Simulation summary

Crystal  Case  Functional  Remark  Result
glassy 72.6SnO2–27.4In2O3 (mol%)  -  r2SCAN+rVV10  a learned potential made the glass  vibrational specific heat (harmonic, T = 100 K) 0.159 kJ/(kg K); vibrational specific heat (harmonic, T = 150 K) 0.234 kJ/(kg K); vibrational specific heat (harmonic, T = 200 K) 0.292 kJ/(kg K); vibrational specific heat (harmonic, T = 250 K) 0.335 kJ/(kg K); vibrational specific heat (harmonic, T = 300 K) 0.367 kJ/(kg K); vibrational specific heat (harmonic, T = 400 K) 0.406 kJ/(kg K)
glassy Ge28In18Se54  -  r2SCAN+rVV10  a learned potential made the glass; this method failed its lab check; its conductivities tend to be low  Allen-Feldman thermal conductivity at room temperature 0.204 W m⁻¹ K⁻¹; 300 K thermal diffusivity 0.139 mm²/s
amorphous C58H32Si10 at 2.470 g/cm³  -  r2SCAN+rVV10  a learned potential made the glass; the glass is under strong stress  p 14.5 GPa
glassy Sn33.33O66.67  Cu-for-Sn substitution (CuSn), mean value for the sites sampled  HSE  this method missed its lab check; a learned potential made the glass; only 3 of 6 sites gave a value; often inside a band  vertical defect level above Ev, charge state -3 to -2 3.00 eV; vertical (Franck–Condon) -3 → -2 transition level below the CBM -0.72 eV
glassy Ti33.33O66.67  La-for-Ti substitution (LaTi), mean value for the sites sampled  HSE  this method failed its lab check; a learned potential made the glass  (0/−1) CTL above the VBM 1.13 eV; (0/−1) CTL below the CBM 3.11 eV
glassy Sb17Ge9Se74  -  r2SCAN+rVV10  a learned potential made the glass; its conductivities tend to be high  Cahill minimum lattice thermal conductivity at room temperature 0.25 W m⁻¹ K⁻¹; Cahill minimum lattice thermal conductivity κ_min at high temperature 0.25 W m⁻¹ K⁻¹; longitudinal acoustic velocity 2.10 km s⁻¹; transverse sound velocity 1.14 km s⁻¹
glassy Ge24Sb13Te63  -  r2SCAN+rVV10  a learned potential made the glass  vibrational specific heat (harmonic, T = 500 K) 0.217 kJ/(kg K); vibrational specific heat (harmonic, T = 600 K) 0.218 kJ/(kg K)
glassy 67Nb2O5–33Ta2O5 (mol%)  -  r2SCAN+rVV10  a learned potential made the glass  vibrational specific heat (harmonic, T = 100 K) 0.168 kJ/(kg K); vibrational specific heat (harmonic, T = 150 K) 0.250 kJ/(kg K); vibrational specific heat (harmonic, T = 200 K) 0.314 kJ/(kg K); vibrational specific heat (harmonic, T = 250 K) 0.362 kJ/(kg K); vibrational specific heat (harmonic, T = 300 K) 0.398 kJ/(kg K); vibrational specific heat (harmonic, T = 400 K) 0.446 kJ/(kg K)
glassy Si36Se55Te9  -  r2SCAN+rVV10  a learned potential made the glass  ρ 3.396 g/cc; Young modulus 15.213 GPa; mean coordination number (MCN) 2.723; average bond length 2.328 Å; energy of formation -0.319 eV per atom
glassy As11Se89  -  r2SCAN+rVV10  a learned potential made the glass  ρ 4.23 g/cc
glassy Ge14Sb9Te77  -  r2SCAN with HSE06's shift  a learned potential made the glass  refractive index at 1550 nm 4.736
glassy 77.9SiO2–16.8ZrO2–5.3B2O3 (mol%)  -  r2SCAN+rVV10  a learned potential made the glass  ρ 2.658 g/cc; Young modulus 57.138 GPa; average cation coordination 4.089; average bond length 1.685 Å; energy of formation -3.003 eV per atom